Computed values

Fe3Ga5O12 (P21) by r²SCAN => elastic shear modulus 74 GPa, Young modulus 198 GPa